With r²SCAN, we obtain for the hexagonal AuSn(10-10) surface (space group #194) (NiAs-type structure, 18.9 Å slab, relaxed in the 1×1 cell, cut between atomic planes 1.26 Å apart, with Sn outermost on both sides, for the Sn atom 2.22 Å below the outermost atom) an outward displacement from the bulk site of 0.08 Å, a lateral displacement from the bulk site of 0.00 Å, a Bader charge of 0.67 e and a shortest Sn-Au distance of 2.793 Å.